Task: estimate the r2SCAN+U+rVV10 result for Rb3TlMn2Br8 in P-3m1.
Answer: electron density-of-states effective mass 7.0 mₑ, effective DOS Nc (T = 300 K) 4.6e+20 per cm³, energy separation to the next conduction band of the same spin 0.12 eV, hole effective mass 4.5 mₑ, hole density-of-states effective mass 5.7 mₑ and 300 K effective density of valence-band states NV 3.4e+20 per cm³

Q: What does HSE06 give for monoclinic InCmCl₆ in C2, #5?
A: The calculated electronic band gap is 4.64 eV.

Q: What does r²SCAN give for Fe₂NiGa inverse Heusler alloy?
A: The local magnetic moment on Ni is 0.55 μB and the local magnetic moment on Ga is -0.06 μB.

Task: estimate the r2SCAN+U result for monoclinic SrFeF₅ in C2/c, #15.
Answer: hole effective mass along the b axis 3.0 mₑ

Q: What does r²SCAN give for orthorhombic InAm₂NbO₇ in Imma, #74?
A: The number of electrons in occupied 5s states per In atom is 0.5, the centroid of the occupied In 5s PDOS (E_VBM = 0) is -6.59 eV, the number of electrons in occupied 5p states per In atom is 0.7, the centroid of the occupied In 5p PDOS (E_VBM = 0) is -5.11 eV, the number of electrons in occupied 6d states per Am atom is 1.1 and the centroid of the occupied Am 6d PDOS (E_VBM = 0) is -4.92 eV.

Q: What does r2SCAN+rVV10 give for triclinic C₁₆H₁₄N₂O₃ in P-1, #2?
A: The calculated electronic band gap is 2.82 eV.

Task: estimate the r²SCAN result for hexagonal Hf₄SnC₂S in P-6m2, #187.
Answer: resistivity–mean free path product along the worst axis 39.8 ×10⁻¹⁶ Ω m²

Q: What does r2SCAN with spin–orbit coupling give for tetragonal CoPd₃ in I4/mmm, #139?
A: The anisotropy constant K is 1.05 MJ/m³, the MCA energy is 0.37 meV per magnetic atom, the μ₀H_K is 4.1 T, the magnetic hardness parameter is 1.77, the theoretical (BH)_max is 83 kJ/m³ and the magnetic polarization J (spin only) is 0.65 T.
Experiment gives Co0.25Pd0.75 (alloy, Fm-3m) a magnetic anisotropy constant of 0.07 MJ/m³ (perpendicular film anisotropy Ku = MsHk/2, 50 nm sputtered film on MgO seed, nominal composition, approximate). Experiment gives CoPd3 (phase not stated) a saturation moment per atom of 0.84 μB.

Task: estimate the r²SCAN result for tetragonal Ba₂Pt₄CuSn₃ in P-4m2, #115.
Answer: width of the hyperbolic frequency range 0.00 eV and mean imaginary dielectric constant ε₂ due to interband transitions at wavelengths of 800 to 2500 nm 30

Task: estimate the r²SCAN result for tetragonal BaCo₄Sn₆ in I-42m, #121.
Answer: magnetic ordering (Curie) temperature 98 K, mean-field ordering temperature 112 K, Curie–Weiss temperature 112 K and energy span of the magnon dispersion 184 meV

Task: estimate the r²SCAN result for the Mössbauer hyperfine parameters of 119Sn in monoclinic SnW₂O₈ in P2/c, #13.
Answer: Sn isomer shift δ (vs. CaSnO₃ or SnO₂) -0.01 mm/s, Sn Mössbauer ΔEQ 0.58 mm/s, electric field gradient Vzz at Sn -6.96 ×10²¹ V/m² and EFG asymmetry parameter η at the Sn site 0.25

Q: What does r²SCAN give for rhombohedral LaNiPt₂Al₄ in R-3m, #166?
A: The volume-specific absorption cross-section σ_abs/V of a small sphere in H₂O (400–700 nm) is 22 μm²/μm³ and the volume-specific absorption cross-section σ_abs/V of a small sphere in H₂O (700–1350 nm) is 6.5 μm²/μm³.

Task: estimate the r2SCAN+rVV10 result for tetragonal Na₆AuBr₈ in I4/mmm, #139.
Answer: m* of holes parallel to the (001) plane 17 mₑ and c-axis hole effective mass 6.1 mₑ

Q: What does r2SCAN+rVV10 give for monoclinic calcium D-gluconate in C2, #5?
A: The mean Bader atomic volume of calcium is 11.1 Å3, the mean Bader atomic volume of hydrogen is 4.1 Å3, the mean Bader atomic volume of carbon is 6.0 Å3 and the mean Bader atomic volume of oxygen is 14.9 Å3.

Task: estimate the r²SCAN result for tetragonal MnNi₂ in I4₁/amd, #141.
Answer: magnetic moment per atom 1.63 Bohr magnetons per atom

Q: What does r2SCAN+rVV10 give for monoclinic Rb₂La₂PaS₆ in C2/m, #12?
A: The number of electrons in occupied 5f states per Pa atom is 1.8, the centroid of the occupied Pa 5f PDOS (E_VBM = 0) is -1.30 eV, the number of electrons in occupied 3p states per S atom is 4.7 and the centroid of the occupied S 3p PDOS (E_VBM = 0) is -3.33 eV.